DFT results

Formula & System & Functional & Remark & d$_{min}$(H_ads-Zr_surf) [angstrom] & d$_{min}$(Si_ads-O_surf) [angstrom] & d$_{min}$(H···N) for O-H···N hydrogen bonds donated by the surface [angstrom] & Largest change in d(Si–H) from the free to the adsorbed molecule [angstrom] & Largest change in d(Si–N) from the free to the adsorbed molecule [angstrom] & Largest change in d(C–N) from the free to the adsorbed molecule [angstrom] \\
\hline
SiH3(NMe2) adsorbed on hydroxylated monoclinic ZrO2(001), with 7.5 bridging OH per nm² & coverage 0.93 per nm², intact & r2SCAN+rVV10 & at best metastable, as a reacted form is lower in r2SCAN+rVV10 & 2.02 & 1.72 & 1.68 & 0.221 & 0.049 & 0.013 \\